Simulation summary

[HSE03+SOC] YCuInGa4 in P4/mmm (remark: doubtful: differences from other cells or methods may come from unequal k-meshes, smearings or other settings): density of states within about 0.2 eV of the Fermi level = 0.342 states/eV per atom
[DFT-r2SCAN] TiNbAl4 in F-43m: density of states within about 0.2 eV of the Fermi level = 0.443 states/eV per atom, Drude plasma energy (mean over directions) = 3.694 eV, resistivity times mean free path, ρλ (mean over directions) = 17.02 10⁻¹⁶ Ω m²
[DFT-HSE06] MoNb2TaC4 in Pmm2: density of states within about 0.2 eV of the Fermi level = 0.332 states/eV per atom
[AM05] Ti4Cr in I4/m, +3% biaxial strain parallel to (001): density of states within about 0.2 eV of the Fermi level = 1.507 states/eV per atom, energy relative to the unstrained cell = 17.05 meV/atom, mean in-plane stress, positive in tension = 5.697 GPa
[vdW-DF3-opt1] LaRh2B2O in I4/mmm, +4.5% [110]/[001] shear strain: density of states within about 0.2 eV of the Fermi level = 0.352 states/eV per atom, energy relative to the unstrained cell = 7.363 meV/atom, shear stress = 4.168 GPa
[r²SCAN+rVV10] stannite Cu2MnSnSe4 in I-42m, +2% biaxial strain parallel to (001): density of states within about 0.2 eV of the Fermi level = 0.043 states/eV per atom, spin polarisation near the Fermi level = 57.20 %, largest spin moment on one atom = 4.421 μB
[r²SCAN-L] NbIrCoAl in F-43m: density of states within about 0.2 eV of the Fermi level = 0.202 states/eV per atom, mean Fermi velocity = 1.880 10⁵ m/s, spin polarisation near the Fermi level = 94.23 %, largest spin moment on one atom = 1.594 μB
[r²SCAN+SOC] PdNi2AgSn2 in Cmmm, +2.4% biaxial strain parallel to (100): density of states within about 0.2 eV of the Fermi level = 0.486 states/eV per atom, energy relative to the unstrained cell = 9.417 meV/atom, mean in-plane stress, positive in tension = 3.687 GPa
[r²SCAN-L] Ru5Cu3 in P-6m2: density of states within about 0.2 eV of the Fermi level = 0.754 states/eV per atom
[HSEsol] Mo2Ru in I4/mmm, using the Ta2Ru cell parameters: density of states within about 0.2 eV of the Fermi level = 0.894 states/eV per atom, mean Fermi velocity = 5.049 10⁵ m/s
[DFT-PBEsol] In in Pm-3n: density of states within about 0.2 eV of the Fermi level = 0.460 states/eV per atom
[DFT-PBEsol] LaSc2Ga2 in I4/mmm: density of states within about 0.2 eV of the Fermi level = 0.868 states/eV per atom, shear modulus (Hill average) = 37.11 GPa, Young's modulus (Hill average) = 94.20 GPa, elastic constant C11 = 91.68 GPa, elastic constant C12 = 57.41 GPa, elastic constant C13 = 47.44 GPa
[optB88-vdW] AgSn2Sb in R3m: density of states within about 0.2 eV of the Fermi level = 0.489 states/eV per atom, mean Fermi velocity = 8.367 10⁵ m/s
[r²SCAN-L] Pt2Mo-type VNi2 in Immm: density of states within about 0.2 eV of the Fermi level = 0.867 states/eV per atom, mean Fermi velocity = 3.453 10⁵ m/s
[DFT-r2SCAN] Ti2Se in P6_3/mmc, using the Hf2Se cell parameters: density of states within about 0.2 eV of the Fermi level = 0.891 states/eV per atom
[DFT-r2SCAN] CuAgIn4 in P4/mmm, using the AuAgIn4 cell parameters: density of states within about 0.2 eV of the Fermi level = 0.367 states/eV per atom